Computed values

The point defect Hf_C in cubic diamond (C) (charge +1, spin 1/2, about Cs symmetry, nucleus: C with 4 C at 1.48 to 1.57 Å, 3.28 Å from the atom with the most spin, mean of 2 alike) was studied in hybrid DFT (HSE06), where its principal ¹³C hyperfine value (smallest in size) equals 9.29 MHz, its principal ¹³C hyperfine value (middle in size) equals 9.49 MHz, its principal ¹³C hyperfine value (largest in size) equals 11.4 MHz and its core-polarization part of the isotropic ¹³C hyperfine coupling equals -0.20 MHz.
Cl on C's site next to interstitial N in 4H-SiC in P63mc (4H polytype, charge -1, spin 1/2, on the hexagonal site of C, about Cs symmetry, nucleus: C with 4 Si at 1.86 to 1.90 Å, 2.91 Å from the atom with the most spin, mean of 2 alike) was studied in hybrid DFT (HSE06), where its principal ¹³C hyperfine value (smallest in size) equals 18.2 MHz, its principal ¹³C hyperfine value (middle in size) equals 18.5 MHz, its principal ¹³C hyperfine value (largest in size) equals 23.2 MHz and its core-polarization part of the isotropic ¹³C hyperfine coupling equals -0.47 MHz.